Calculated properties

Crystal	Case	Theory	Shortest O(adsorbate)-Cu(surface) bond length [Å]
O* on clean Cu(111)	surface coverage 1.14 /nm²	RPBE	1.91